Simulation summary

Sr4PtAs2 [No. 122], temperature: 300 by derived from AMSET without the carriers' screening of phonons (r²SCAN's bands fitted to HSE06's, with spin-orbit coupling), and from the phonons' Boltzmann equation (r²SCAN+rVV10) -> peak n-type ZT at 900 K with the lattice thermal conductivity scaled from 300 K 1.28
MgTe [No. 194], temperature: 900, bands: hse06, carriers: electrons, doping: 19 by derived from AMSET without the carriers' screening of phonons (r²SCAN's bands fitted to HSE06's, with spin-orbit coupling), and from the phonons' Boltzmann equation (r²SCAN+rVV10) -> peak n-type ZT at 900 K with the lattice thermal conductivity scaled from 300 K 0.81
Cu4TiSe4 [No. 160], temperature: 300 by derived from AMSET without the carriers' screening of phonons (r²SCAN's bands fitted to HSE06's, with spin-orbit coupling), and from the phonons' Boltzmann equation (r²SCAN) -> peak n-type ZT at 900 K with the lattice thermal conductivity scaled from 300 K 1.31
ordered PbTe0.5Se0.5 [No. 166], temperature: 300 by derived from AMSET without the carriers' screening of phonons (r²SCAN's bands fitted to HSE06's, with spin-orbit coupling), and from the phonons' Boltzmann equation (r²SCAN+rVV10) -> peak n-type ZT at 900 K with the lattice thermal conductivity scaled from 300 K 0.84
ordered Hg0.5Zn0.5Se [No. 33], temperature: 300 by derived from AMSET without the carriers' screening of phonons (r²SCAN's bands fitted to HSE06's, with spin-orbit coupling), and from the phonons' Boltzmann equation (r²SCAN) -> peak n-type ZT at 900 K with the lattice thermal conductivity scaled from 300 K 0.8